Relaxed structures from a DFT study of the etch step (*N)2SnF2 + HCl(g) → (*N)SnClF2 + *NH (HCl breaking the Sn-N back bond; once the site has reacted with 1 HF; Sn in place of the reacting Si atom; the site also has a dative bond to *NH2) on β-Si3N4(0001) with 6.0 NH2 and 6.0 NH per nm²

They can include metastable forms, forms that only their symmetry keeps from distorting, and reference structures, such as a clean host or a free molecule. Many lattices were held, and may come from another functional. Learned potentials proposed many of the starting structures, and made any amorphous part.

A slab (1 Cl, 2 F, 45 H, 68 N, 44 Si and 1 Sn atoms), relaxed in r2SCAN+rVV10 with the first 60 atoms held:
161
Lattice="13.1581 0 0 -6.5791 11.3953 0 0 0 25" pbc="T T F"
H 10.907 0.976 6
H 6.859 1.361 6
H 1.971 1.461 6
H 4.328 4.775 6
H 0.28 5.159 6
H 8.55 5.26 6
H -2.251 8.573 6
H 6.859 8.958 6
H 1.971 9.058 6
H 4.546 1.866 6.36
H -0.657 2.727 6.36
H 9.269 3.005 6.359
H -2.033 5.664 6.36
H 5.922 6.525 6.36
H 2.689 6.803 6.359
H 4.546 9.463 6.36
H -0.657 10.323 6.36
H -3.89 10.602 6.359
N 8.772 0 7.197
Si 10.487 0.212 7.197
Si 7.731 1.379 7.197
Si 1.52 2.207 7.197
N -0.203 2.392 7.197
N 4.609 2.426 7.197
N 8.752 2.779 7.197
N 2.193 3.798 7.197
Si 3.908 4.011 7.197
Si 1.152 5.177 7.197
Si 8.099 6.006 7.197
N -1.97 6.225 7.197
N 6.376 6.191 7.197
N 2.173 6.577 7.197
N -4.386 7.597 7.197
Si -2.672 7.809 7.197
Si 7.731 8.975 7.197
Si 1.52 9.804 7.197
N -0.203 9.989 7.197
N 4.609 10.023 7.197
N -4.406 10.375 7.197
N 4.386 0 8.649
N 10.985 1.02 8.649
N 1.97 1.372 8.649
N 6.783 1.406 8.649
Si 5.059 1.591 8.649
Si -1.152 2.42 8.649
Si 9.251 3.586 8.649
N -2.193 3.799 8.649
N 4.406 4.818 8.649
N 0.203 5.205 8.649
N 8.549 5.171 8.649
Si -1.52 5.389 8.649
Si 5.427 6.218 8.649
Si 2.672 7.384 8.649
N 4.386 7.597 8.649
N -2.173 8.617 8.649
N 1.97 8.969 8.649
N 6.782 9.003 8.649
Si 5.059 9.188 8.649
Si -1.152 10.017 8.649
Si -3.908 11.183 8.649
N 8.784 0.003 10.115
Si 10.499 0.2 10.107
Si 7.742 1.385 10.097
Si 1.508 2.197 10.124
N -0.228 2.412 10.116
N 4.623 2.42 10.085
N 8.752 2.798 10.094
N 2.192 3.788 10.149
Si 3.914 4.003 10.119
Si 1.16 5.18 10.113
Si 8.072 6.003 10.102
N -1.944 6.222 10.092
N 6.353 6.195 10.099
N 2.171 6.592 10.1
N 8.774 7.584 10.132
Si -2.663 7.798 10.1
Si 7.746 8.969 10.083
Si 1.515 9.807 10.105
N -0.209 9.977 10.083
N 4.633 10.017 10.1
N -4.365 10.336 10.063
N 1.924 1.275 11.503
N 6.81 1.41 11.545
Si 5.092 1.586 11.532
Si -1.237 2.441 11.52
Si -1.155 9.998 11.535
Si -3.863 11.167 11.491
N 11.003 0.989 11.587
Si 9.207 3.623 11.551
N 10.922 3.833 11.599
N 4.394 4.805 11.577
N 0.228 5.185 11.588
N 8.5 5.193 11.569
Si -1.495 5.401 11.551
Si 5.395 6.207 11.559
Si 2.664 7.42 11.553
N 4.383 7.608 11.613
N -2.17 8.596 11.555
N 1.953 8.99 11.564
N 6.812 9.03 11.555
Si 5.08 9.179 11.554
N -2.165 11.39 11.59
N 4.584 2.446 12.889
N 8.739 2.728 12.929
N -2.036 6.246 12.93
N 6.411 6.297 12.929
N 2.188 6.558 12.944
Si 7.808 8.992 12.946
N -0.187 10.006 12.923
N -4.34 10.347 12.91
Si 10.454 0.172 13.04
Si 7.718 1.352 13.021
Si 8.085 6.031 13.031
Si -2.659 7.831 13.032
N 4.611 10.033 12.959
N -0.404 2.552 13.08
Si 3.941 4.009 13.089
Si 1.192 5.187 13.061
Si 1.496 9.799 13.051
N 2.182 11.381 13.124
N -4.379 7.612 13.201
N 2.234 3.859 13.332
Sn 1.618 1.9 13.421
H -0.452 3.511 13.465
H -2.455 5.614 13.613
H -3.632 10.382 13.644
H -0.556 10.644 13.627
H 4.41 1.844 13.692
H -1.025 2.042 13.739
H 9.427 2.81 13.671
H 2.809 6.75 13.73
H 4.388 9.39 13.725
H 5.909 6.639 13.752
N 6.774 1.285 14.447
N 0.12 5.13 14.416
N 8.614 5.188 14.442
N -2.221 8.702 14.449
N 10.906 0.984 14.504
N 4.598 4.59 14.548
H -0.566 5.864 14.523
N 6.955 9.305 14.532
F 0.521 0.665 14.621
H 8.246 4.257 14.585
H 5.598 4.735 14.569
H -1.248 8.934 14.601
N 1.747 9.053 14.561
H 6.767 10.322 14.573
F 2.998 1.21 14.651
H 6.142 2.014 14.741
H 1.336 8.132 14.653
H 6.09 8.755 14.807
H 11.76 0.692 14.969
H 2.66 9.016 15.006
H 4.163 5.341 15.068
H 7.125 0.737 15.22
H 10.157 1.082 15.177
H 0.569 4.899 15.294
H 8.542 5.727 15.297
H -2.654 8.38 15.304
H 7.642 9.123 15.265
Cl 4.582 7.735 15.475

A slab (2 F, 44 H, 68 N, 44 Si and 1 Sn atoms), relaxed in r2SCAN+rVV10 with the first 60 atoms held:
159
Lattice="13.1581 0 0 -6.5791 11.3953 0 0 0 25" pbc="T T F"
H 10.907 0.976 6
H 6.859 1.361 6
H 1.971 1.461 6
H 4.328 4.775 6
H 0.28 5.159 6
H 8.55 5.26 6
H -2.251 8.573 6
H 6.859 8.958 6
H 1.971 9.058 6
H 4.546 1.866 6.36
H -0.657 2.727 6.36
H 9.269 3.005 6.359
H -2.033 5.664 6.36
H 5.922 6.525 6.36
H 2.689 6.803 6.359
H 4.546 9.463 6.36
H -0.657 10.323 6.36
H -3.89 10.602 6.359
N 8.772 0 7.197
Si 10.487 0.212 7.197
Si 7.731 1.379 7.197
Si 1.52 2.207 7.197
N -0.203 2.392 7.197
N 4.609 2.426 7.197
N 8.752 2.779 7.197
N 2.193 3.798 7.197
Si 3.908 4.011 7.197
Si 1.152 5.177 7.197
Si 8.099 6.006 7.197
N -1.97 6.225 7.197
N 6.376 6.191 7.197
N 2.173 6.577 7.197
N -4.386 7.597 7.197
Si -2.672 7.809 7.197
Si 7.731 8.975 7.197
Si 1.52 9.804 7.197
N -0.203 9.989 7.197
N 4.609 10.023 7.197
N -4.406 10.375 7.197
N 4.386 0 8.649
N 10.985 1.02 8.649
N 1.97 1.372 8.649
N 6.783 1.406 8.649
Si 5.059 1.591 8.649
Si -1.152 2.42 8.649
Si 9.251 3.586 8.649
N -2.193 3.799 8.649
N 4.406 4.818 8.649
N 0.203 5.205 8.649
N 8.549 5.171 8.649
Si -1.52 5.389 8.649
Si 5.427 6.218 8.649
Si 2.672 7.384 8.649
N 4.386 7.597 8.649
N -2.173 8.617 8.649
N 1.97 8.969 8.649
N 6.782 9.003 8.649
Si 5.059 9.188 8.649
Si -1.152 10.017 8.649
Si -3.908 11.183 8.649
N 8.779 0 10.117
Si 10.493 0.2 10.103
Si 7.739 1.384 10.098
Si 1.51 2.196 10.126
N -0.227 2.411 10.115
N 4.622 2.418 10.091
N 8.749 2.796 10.093
N 2.191 3.79 10.149
Si 3.912 4 10.109
Si 1.16 5.181 10.11
Si 8.077 6.007 10.097
N -1.944 6.228 10.089
N 6.356 6.19 10.093
N 2.175 6.59 10.097
N 8.774 7.584 10.123
Si -2.667 7.804 10.099
Si 7.744 8.969 10.096
Si 1.511 9.803 10.103
N -0.212 9.981 10.089
N 4.626 10.016 10.099
N -4.363 10.339 10.071
N 1.942 1.283 11.505
N 6.806 1.409 11.548
Si 5.089 1.593 11.547
Si -1.244 2.447 11.51
Si 9.206 3.624 11.548
Si -1.502 5.41 11.548
Si 5.095 9.18 11.548
Si -3.871 11.158 11.512
N 10.976 1.011 11.572
N 10.92 3.841 11.6
N 4.39 4.814 11.562
N 0.221 5.184 11.581
N 8.503 5.192 11.561
Si 5.407 6.206 11.551
Si 2.673 7.41 11.553
N 4.392 7.602 11.629
N -2.18 8.61 11.552
N 1.962 8.979 11.556
N 6.816 9.016 11.56
Si -1.149 9.999 11.55
N -2.166 11.393 11.63
N 4.612 2.485 12.911
N 8.733 2.733 12.929
N 6.416 6.249 12.931
N -2.036 6.265 12.924
N 2.196 6.531 12.94
N -0.157 9.976 12.931
N 4.611 10.061 12.92
N -4.407 10.389 12.945
Si 10.455 0.184 13.029
Si 7.717 1.355 13.019
Si 3.913 4.034 13.049
Si 1.18 5.166 13.048
Si 8.106 6.044 13.016
Si -2.681 7.847 13.027
Si 7.742 9.009 13.032
Si 1.534 9.795 13.039
N -0.41 2.532 13.067
N 2.184 11.389 13.134
N -4.389 7.627 13.18
N 2.218 3.831 13.334
Sn 1.603 1.861 13.435
H -0.449 3.489 13.462
H -2.45 5.631 13.607
H 2.957 6.491 13.62
H 6.008 6.843 13.649
H 4.368 1.867 13.685
H -1.034 2.027 13.725
H 9.405 2.838 13.681
H -3.712 10.429 13.691
H -0.539 10.582 13.654
H 4.816 9.554 13.775
N 6.779 1.287 14.45
N 4.417 4.925 14.446
N 0.1 5.117 14.399
N 8.65 5.203 14.428
N -2.232 8.714 14.44
N 10.935 0.948 14.506
H -0.58 5.86 14.492
N 1.891 9.032 14.532
N 6.776 9.057 14.478
H 8.241 4.297 14.616
H 5.407 5.052 14.6
H 1.719 8.036 14.578
H -1.257 8.875 14.649
F 3.049 1.262 14.66
H 6.116 1.996 14.716
F 0.555 0.794 14.78
H 6.657 10.017 14.798
H 11.822 0.696 14.937
H 2.769 9.248 14.983
H 7.121 0.745 15.229
H 10.209 1.074 15.196
H 7.207 8.536 15.233
H 3.953 4.616 15.291
H 0.539 4.892 15.283
H 8.683 5.765 15.268
H -2.773 8.527 15.272

A slab (1 Cl, 2 F, 45 H, 68 N, 44 Si and 1 Sn atoms), relaxed in r2SCAN+rVV10 with the first 60 atoms held:
161
Lattice="13.1581 0 0 -6.5791 11.3953 0 0 0 25" pbc="T T F"
H 10.907 0.976 6
H 6.859 1.361 6
H 1.971 1.461 6
H 4.328 4.775 6
H 0.28 5.159 6
H 8.55 5.26 6
H -2.251 8.573 6
H 6.859 8.958 6
H 1.971 9.058 6
H 4.546 1.866 6.36
H -0.657 2.727 6.36
H 9.269 3.005 6.359
H -2.033 5.664 6.36
H 5.922 6.525 6.36
H 2.689 6.803 6.359
H 4.546 9.463 6.36
H -0.657 10.323 6.36
H -3.89 10.602 6.359
N 8.772 0 7.197
Si 10.487 0.212 7.197
Si 7.731 1.379 7.197
Si 1.52 2.207 7.197
N -0.203 2.392 7.197
N 4.609 2.426 7.197
N 8.752 2.779 7.197
N 2.193 3.798 7.197
Si 3.908 4.011 7.197
Si 1.152 5.177 7.197
Si 8.099 6.006 7.197
N -1.97 6.225 7.197
N 6.376 6.191 7.197
N 2.173 6.577 7.197
N -4.386 7.597 7.197
Si -2.672 7.809 7.197
Si 7.731 8.975 7.197
Si 1.52 9.804 7.197
N -0.203 9.989 7.197
N 4.609 10.023 7.197
N -4.406 10.375 7.197
N 4.386 0 8.649
N 10.985 1.02 8.649
N 1.97 1.372 8.649
N 6.783 1.406 8.649
Si 5.059 1.591 8.649
Si -1.152 2.42 8.649
Si 9.251 3.586 8.649
N -2.193 3.799 8.649
N 4.406 4.818 8.649
N 0.203 5.205 8.649
N 8.549 5.171 8.649
Si -1.52 5.389 8.649
Si 5.427 6.218 8.649
Si 2.672 7.384 8.649
N 4.386 7.597 8.649
N -2.173 8.617 8.649
N 1.97 8.969 8.649
N 6.782 9.003 8.649
Si 5.059 9.188 8.649
Si -1.152 10.017 8.649
Si -3.908 11.183 8.649
N 8.784 0.003 10.115
Si 10.499 0.199 10.107
Si 7.742 1.385 10.097
Si 1.508 2.198 10.123
N -0.228 2.412 10.116
N 4.623 2.421 10.085
N 8.752 2.798 10.094
N 2.192 3.788 10.149
Si 3.914 4.003 10.119
Si 1.16 5.179 10.113
Si 8.073 6.003 10.101
N -1.944 6.222 10.092
N 6.353 6.195 10.099
N 2.171 6.592 10.1
N 8.774 7.584 10.132
Si -2.663 7.798 10.1
Si 7.745 8.968 10.082
Si 1.515 9.807 10.105
N -0.209 9.978 10.083
N 4.633 10.017 10.101
N -4.366 10.336 10.063
N 1.924 1.275 11.502
N 6.809 1.41 11.545
Si 5.092 1.586 11.532
Si -1.237 2.441 11.519
Si -1.155 9.999 11.535
Si -3.863 11.167 11.491
N 11.003 0.989 11.587
Si 9.207 3.623 11.551
N 10.922 3.833 11.599
N 4.394 4.805 11.577
N 0.228 5.184 11.588
N 8.502 5.194 11.569
Si -1.495 5.401 11.551
Si 5.395 6.206 11.56
Si 2.664 7.419 11.553
N 4.383 7.607 11.613
N -2.171 8.597 11.554
N 1.953 8.99 11.564
N 6.812 9.029 11.555
Si 5.08 9.179 11.555
N -2.165 11.391 11.591
N 4.585 2.447 12.889
N 8.738 2.728 12.929
N -2.034 6.247 12.93
N 6.411 6.296 12.929
N 2.188 6.557 12.944
Si 7.808 8.993 12.946
N -0.187 10.006 12.923
N -4.342 10.349 12.911
Si 10.455 0.172 13.041
Si 7.718 1.352 13.021
Si 8.085 6.031 13.031
Si -2.659 7.832 13.032
N 4.611 10.032 12.96
N -0.403 2.551 13.079
Si 3.941 4.009 13.089
Si 1.193 5.186 13.061
Si 1.496 9.799 13.051
N 2.183 11.381 13.125
N -4.379 7.613 13.2
N 2.234 3.857 13.332
Sn 1.619 1.898 13.421
H -0.451 3.51 13.464
H -2.452 5.615 13.614
H -3.633 10.384 13.644
H -0.556 10.643 13.627
H 4.407 1.844 13.691
H -1.023 2.041 13.738
H 9.427 2.81 13.671
H 2.808 6.75 13.731
H 4.389 9.391 13.727
H 5.909 6.632 13.754
N 6.774 1.285 14.447
N 0.121 5.129 14.417
N 8.617 5.189 14.442
N -2.222 8.703 14.448
N 10.908 0.984 14.504
N 4.598 4.587 14.55
H -0.564 5.864 14.524
N 6.957 9.301 14.535
F 0.524 0.672 14.63
F 3.003 1.205 14.645
H 8.245 4.259 14.589
H 5.6 4.72 14.573
H -1.251 8.934 14.606
N 1.746 9.052 14.561
H 6.766 10.318 14.581
H 6.138 2.013 14.736
H 1.336 8.13 14.651
H 6.094 8.75 14.812
H 11.765 0.699 14.967
H 2.658 9.016 15.008
H 4.171 5.347 15.066
H 7.124 0.742 15.222
H 10.162 1.087 15.178
H 0.57 4.897 15.294
H 8.552 5.73 15.296
H -2.663 8.388 15.303
H 7.647 9.118 15.264
Cl 4.579 7.734 15.476

A slab (2 F, 44 H, 68 N, 44 Si and 1 Sn atoms), relaxed in r2SCAN+rVV10 with the first 60 atoms held:
159
Lattice="13.1581 0 0 -6.5791 11.3953 0 0 0 25" pbc="T T F"
H 10.907 0.976 6
H 6.859 1.361 6
H 1.971 1.461 6
H 4.328 4.775 6
H 0.28 5.159 6
H 8.55 5.26 6
H -2.251 8.573 6
H 6.859 8.958 6
H 1.971 9.058 6
H 4.546 1.866 6.36
H -0.657 2.727 6.36
H 9.269 3.005 6.359
H -2.033 5.664 6.36
H 5.922 6.525 6.36
H 2.689 6.803 6.359
H 4.546 9.463 6.36
H -0.657 10.323 6.36
H -3.89 10.602 6.359
N 8.772 0 7.197
Si 10.487 0.212 7.197
Si 7.731 1.379 7.197
Si 1.52 2.207 7.197
N -0.203 2.392 7.197
N 4.609 2.426 7.197
N 8.752 2.779 7.197
N 2.193 3.798 7.197
Si 3.908 4.011 7.197
Si 1.152 5.177 7.197
Si 8.099 6.006 7.197
N -1.97 6.225 7.197
N 6.376 6.191 7.197
N 2.173 6.577 7.197
N -4.386 7.597 7.197
Si -2.672 7.809 7.197
Si 7.731 8.975 7.197
Si 1.52 9.804 7.197
N -0.203 9.989 7.197
N 4.609 10.023 7.197
N -4.406 10.375 7.197
N 4.386 0 8.649
N 10.985 1.02 8.649
N 1.97 1.372 8.649
N 6.783 1.406 8.649
Si 5.059 1.591 8.649
Si -1.152 2.42 8.649
Si 9.251 3.586 8.649
N -2.193 3.799 8.649
N 4.406 4.818 8.649
N 0.203 5.205 8.649
N 8.549 5.171 8.649
Si -1.52 5.389 8.649
Si 5.427 6.218 8.649
Si 2.672 7.384 8.649
N 4.386 7.597 8.649
N -2.173 8.617 8.649
N 1.97 8.969 8.649
N 6.782 9.003 8.649
Si 5.059 9.188 8.649
Si -1.152 10.017 8.649
Si -3.908 11.183 8.649
N 8.779 0 10.118
Si 10.493 0.2 10.103
Si 7.739 1.384 10.098
Si 1.51 2.196 10.126
N -0.227 2.411 10.114
N 4.623 2.419 10.091
N 8.749 2.796 10.093
N 2.191 3.79 10.149
Si 3.912 4 10.109
Si 1.16 5.181 10.11
Si 8.077 6.007 10.097
N -1.944 6.228 10.089
N 6.356 6.19 10.093
N 2.175 6.59 10.097
N 8.774 7.584 10.124
Si -2.667 7.804 10.099
Si 7.744 8.97 10.096
Si 1.511 9.803 10.103
N -0.212 9.982 10.089
N 4.626 10.016 10.099
N -4.363 10.339 10.071
N 1.942 1.284 11.504
N 6.805 1.408 11.547
Si 5.089 1.593 11.548
Si -1.244 2.447 11.509
Si 9.206 3.623 11.548
Si -1.502 5.41 11.548
Si 5.095 9.18 11.548
Si -1.151 10 11.55
Si -3.873 11.158 11.513
N 10.977 1.01 11.573
N 10.919 3.841 11.599
N 4.39 4.815 11.562
N 0.221 5.183 11.581
N 8.503 5.192 11.561
Si 5.407 6.207 11.551
Si 2.673 7.409 11.554
N 4.392 7.602 11.631
N -2.181 8.611 11.552
N 1.961 8.979 11.557
N 6.816 9.016 11.558
N -2.167 11.394 11.631
N 4.617 2.488 12.913
N 8.73 2.733 12.928
N 6.417 6.249 12.931
N -2.034 6.266 12.924
N 2.195 6.531 12.942
N -0.158 9.976 12.93
N 4.613 10.063 12.92
N -4.412 10.389 12.946
Si 10.455 0.186 13.03
Si 7.716 1.354 13.02
Si 3.914 4.035 13.049
Si 1.18 5.165 13.048
Si 8.107 6.044 13.016
Si -2.68 7.848 13.027
Si 7.739 9.006 13.032
Si 1.532 9.795 13.038
N -0.41 2.533 13.065
N 2.183 11.389 13.135
N -4.388 7.627 13.18
N 2.219 3.83 13.333
Sn 1.602 1.861 13.434
H -0.45 3.489 13.461
H -2.446 5.632 13.609
H 2.956 6.491 13.621
H 6.012 6.845 13.648
H 4.366 1.868 13.684
H -1.032 2.026 13.722
H 9.403 2.838 13.681
H -3.722 10.435 13.695
H -0.542 10.578 13.655
H 4.77 9.535 13.772
N 4.415 4.93 14.446
N 0.101 5.113 14.4
N 8.653 5.201 14.427
N -2.23 8.714 14.44
N 10.933 0.95 14.506
N 6.78 1.286 14.452
H -0.575 5.858 14.499
N 1.888 9.032 14.532
N 6.771 9.034 14.476
H 8.244 4.295 14.615
H 5.407 5.054 14.599
H 1.725 8.035 14.58
F 3.053 1.255 14.652
H 6.115 1.992 14.72
H -1.256 8.873 14.651
F 0.556 0.806 14.786
H 6.619 9.987 14.801
H 11.82 0.705 14.941
H 2.75 9.266 15.003
H 7.119 0.737 15.228
H 10.207 1.09 15.194
H 7.217 8.521 15.228
H 3.955 4.612 15.291
H 0.538 4.876 15.281
H 8.68 5.765 15.267
H -2.774 8.533 15.271

A slab (1 Cl, 2 F, 45 H, 68 N, 44 Si and 1 Sn atoms), relaxed in r2SCAN+rVV10 with the first 60 atoms held:
161
Lattice="13.1581 0 0 -6.5791 11.3953 0 0 0 25" pbc="T T F"
H 10.907 0.976 6
H 6.859 1.361 6
H 1.971 1.461 6
H 4.328 4.775 6
H 0.28 5.159 6
H 8.55 5.26 6
H -2.251 8.573 6
H 6.859 8.958 6
H 1.971 9.058 6
H 4.546 1.866 6.36
H -0.657 2.727 6.36
H 9.269 3.005 6.359
H -2.033 5.664 6.36
H 5.922 6.525 6.36
H 2.689 6.803 6.359
H 4.546 9.463 6.36
H -0.657 10.323 6.36
H -3.89 10.602 6.359
N 8.772 0 7.197
Si 10.487 0.212 7.197
Si 7.731 1.379 7.197
Si 1.52 2.207 7.197
N -0.203 2.392 7.197
N 4.609 2.426 7.197
N 8.752 2.779 7.197
N 2.193 3.798 7.197
Si 3.908 4.011 7.197
Si 1.152 5.177 7.197
Si 8.099 6.006 7.197
N -1.97 6.225 7.197
N 6.376 6.191 7.197
N 2.173 6.577 7.197
N -4.386 7.597 7.197
Si -2.672 7.809 7.197
Si 7.731 8.975 7.197
Si 1.52 9.804 7.197
N -0.203 9.989 7.197
N 4.609 10.023 7.197
N -4.406 10.375 7.197
N 4.386 0 8.649
N 10.985 1.02 8.649
N 1.97 1.372 8.649
N 6.783 1.406 8.649
Si 5.059 1.591 8.649
Si -1.152 2.42 8.649
Si 9.251 3.586 8.649
N -2.193 3.799 8.649
N 4.406 4.818 8.649
N 0.203 5.205 8.649
N 8.549 5.171 8.649
Si -1.52 5.389 8.649
Si 5.427 6.218 8.649
Si 2.672 7.384 8.649
N 4.386 7.597 8.649
N -2.173 8.617 8.649
N 1.97 8.969 8.649
N 6.782 9.003 8.649
Si 5.059 9.188 8.649
Si -1.152 10.017 8.649
Si -3.908 11.183 8.649
N 8.783 -0.001 10.126
Si 10.498 0.198 10.105
Si 7.741 1.384 10.098
Si 1.51 2.195 10.126
N -0.226 2.406 10.115
N 4.625 2.421 10.09
N 8.754 2.792 10.092
N 2.191 3.788 10.147
Si 3.913 4.003 10.115
Si 1.157 5.176 10.111
Si 8.076 6.006 10.102
N -1.946 6.226 10.089
N 6.355 6.199 10.099
N 2.169 6.587 10.092
N 8.772 7.589 10.129
Si -2.665 7.803 10.102
Si 7.743 8.974 10.088
Si 1.51 9.804 10.1
N -0.211 9.982 10.09
N 4.625 10.013 10.095
N -4.36 10.338 10.068
N 1.938 1.276 11.503
N 6.81 1.409 11.548
Si 5.092 1.6 11.548
Si -1.234 2.443 11.518
Si 9.212 3.626 11.544
Si 2.662 7.399 11.549
Si 5.075 9.174 11.545
Si -3.858 11.163 11.502
N 4.422 0.002 11.62
N 11.008 0.984 11.585
N 10.925 3.832 11.592
N 4.388 4.816 11.567
N 0.218 5.183 11.578
N 8.513 5.194 11.559
Si -1.505 5.404 11.55
Si 5.405 6.207 11.564
N 4.379 7.602 11.625
N -2.167 8.602 11.557
N 1.949 8.973 11.554
N 6.803 9.045 11.558
Si -1.149 9.999 11.553
N 4.614 2.488 12.911
N 8.758 2.716 12.916
N -2.037 6.251 12.93
N 6.422 6.269 12.926
N 2.183 6.536 12.941
N -0.168 9.99 12.948
N -4.355 10.36 12.926
Si 10.446 0.184 13.037
Si 7.718 1.362 13.019
Si 1.174 5.165 13.049
Si 8.103 6.022 13.035
Si -2.669 7.833 13.034
Si 7.796 8.993 12.966
Si 1.519 9.789 13.022
N 4.553 10.006 12.956
N -0.404 2.534 13.074
Si 3.924 4.042 13.069
N -4.383 7.617 13.171
N 2.172 11.382 13.15
N 2.22 3.836 13.314
Sn 1.612 1.876 13.427
H -0.452 3.489 13.475
H -2.474 5.626 13.613
H 2.954 6.483 13.611
H 4.007 9.374 13.557
H -0.529 10.646 13.641
H 4.387 1.874 13.693
H -1.028 2.014 13.728
H 9.389 2.879 13.692
H -3.635 10.369 13.651
H 5.992 6.587 13.795
H 5.889 9.628 14.156
N 6.76 1.305 14.443
N 0.101 5.101 14.401
N 8.665 5.18 14.429
N -2.251 8.711 14.448
N 2.131 8.985 14.414
N 10.949 0.957 14.497
H 8.23 4.272 14.548
N 4.367 4.92 14.467
H -0.594 5.827 14.51
N 6.815 9.27 14.461
F 3.041 1.249 14.647
H 1.862 8.029 14.598
H -1.28 8.901 14.644
F 0.566 0.701 14.687
H 6.144 2.068 14.685
H 5.292 5.167 14.796
H 11.804 0.653 14.954
H 7.244 10.05 14.968
H 6.687 8.424 15.116
H 10.237 1.196 15.171
H 7.187 0.902 15.265
H 3.76 4.774 15.262
H 0.536 4.859 15.282
H 8.412 5.732 15.253
H -2.756 8.441 15.283
H 2.198 9.53 15.263
Cl 6.447 6.882 16.206

A slab (2 F, 44 H, 68 N, 44 Si and 1 Sn atoms), relaxed in r2SCAN+rVV10 with the first 60 atoms held:
159
Lattice="13.1581 0 0 -6.5791 11.3953 0 0 0 25" pbc="T T F"
H 10.907 0.976 6
H 6.859 1.361 6
H 1.971 1.461 6
H 4.328 4.775 6
H 0.28 5.159 6
H 8.55 5.26 6
H -2.251 8.573 6
H 6.859 8.958 6
H 1.971 9.058 6
H 4.546 1.866 6.36
H -0.657 2.727 6.36
H 9.269 3.005 6.359
H -2.033 5.664 6.36
H 5.922 6.525 6.36
H 2.689 6.803 6.359
H 4.546 9.463 6.36
H -0.657 10.323 6.36
H -3.89 10.602 6.359
N 8.772 0 7.197
Si 10.487 0.212 7.197
Si 7.731 1.379 7.197
Si 1.52 2.207 7.197
N -0.203 2.392 7.197
N 4.609 2.426 7.197
N 8.752 2.779 7.197
N 2.193 3.798 7.197
Si 3.908 4.011 7.197
Si 1.152 5.177 7.197
Si 8.099 6.006 7.197
N -1.97 6.225 7.197
N 6.376 6.191 7.197
N 2.173 6.577 7.197
N -4.386 7.597 7.197
Si -2.672 7.809 7.197
Si 7.731 8.975 7.197
Si 1.52 9.804 7.197
N -0.203 9.989 7.197
N 4.609 10.023 7.197
N -4.406 10.375 7.197
N 4.386 0 8.649
N 10.985 1.02 8.649
N 1.97 1.372 8.649
N 6.783 1.406 8.649
Si 5.059 1.591 8.649
Si -1.152 2.42 8.649
Si 9.251 3.586 8.649
N -2.193 3.799 8.649
N 4.406 4.818 8.649
N 0.203 5.205 8.649
N 8.549 5.171 8.649
Si -1.52 5.389 8.649
Si 5.427 6.218 8.649
Si 2.672 7.384 8.649
N 4.386 7.597 8.649
N -2.173 8.617 8.649
N 1.97 8.969 8.649
N 6.782 9.003 8.649
Si 5.059 9.188 8.649
Si -1.152 10.017 8.649
Si -3.908 11.183 8.649
N 8.78 -0.001 10.127
Si 10.496 0.197 10.104
Si 7.739 1.384 10.098
Si 1.511 2.195 10.128
N -0.226 2.41 10.112
N 4.622 2.419 10.089
N 8.75 2.794 10.092
N 2.192 3.79 10.149
Si 3.912 4.002 10.11
Si 1.159 5.18 10.111
Si 8.076 6.009 10.097
N -1.943 6.229 10.089
N 6.356 6.193 10.092
N 2.173 6.59 10.096
N 8.774 7.587 10.126
Si -2.667 7.805 10.1
Si 7.742 8.973 10.097
Si 1.509 9.803 10.101
N -0.213 9.985 10.091
N 4.626 10.015 10.094
N -4.363 10.341 10.073
N 1.943 1.287 11.509
N 6.803 1.408 11.548
Si 5.083 1.596 11.547
Si -1.24 2.446 11.508
Si 9.209 3.625 11.545
Si -1.502 5.409 11.549
Si 5.09 9.183 11.55
Si -3.879 11.158 11.52
N 4.408 -0.001 11.635
N 10.99 1 11.577
N 10.921 3.839 11.596
N 4.39 4.82 11.56
N 0.221 5.182 11.581
N 8.506 5.192 11.558
Si 5.408 6.211 11.553
Si 2.672 7.404 11.552
N 4.388 7.606 11.633
N -2.175 8.611 11.553
N 1.953 8.974 11.554
N 6.809 9.027 11.555
Si -1.152 10.004 11.554
N 4.616 2.494 12.909
N 8.74 2.731 12.925
N -2.035 6.264 12.924
N 6.417 6.252 12.929
N 2.188 6.535 12.942
N -0.158 9.994 12.94
N 4.583 10.046 12.93
Si 10.452 0.187 13.032
Si 7.714 1.363 13.017
Si 3.918 4.043 13.05
Si 8.105 6.046 13.012
Si -2.683 7.847 13.025
Si 7.724 9.002 13.033
Si 1.534 9.794 13.022
N -4.428 10.39 12.954
N -0.402 2.533 13.055
Si 1.18 5.165 13.051
N -4.388 7.631 13.177
N 2.175 11.392 13.161
N 2.224 3.835 13.338
Sn 1.609 1.867 13.444
H -0.443 3.487 13.455
H -2.456 5.631 13.605
H 2.95 6.501 13.621
H 6.058 6.913 13.618
H -0.521 10.648 13.633
H 4.354 1.871 13.676
H -1.024 2.026 13.715
H 9.416 2.838 13.674
H 4.249 9.409 13.652
H -3.738 10.437 13.704
N 6.752 1.302 14.44
N 4.417 4.941 14.439
N 0.099 5.109 14.4
N 8.656 5.198 14.422
N -2.236 8.717 14.436
N 6.733 8.923 14.446
N 2.108 8.985 14.431
N 10.945 0.967 14.496
H -0.585 5.846 14.499
F 3.082 1.221 14.622
H 8.232 4.296 14.598
H 5.401 5.129 14.571
H 1.804 8.039 14.607
H -1.263 8.911 14.622
H 6.202 9.762 14.644
H 6.096 2.035 14.664
H 11.828 0.714 14.936
F 0.575 0.917 14.863
H 10.23 1.155 15.183
H 7.167 0.893 15.264
H 3.972 4.639 15.295
H 0.529 4.86 15.281
H 8.643 5.763 15.262
H -2.757 8.517 15.277
H 7.27 8.673 15.268
H 2.135 9.538 15.276
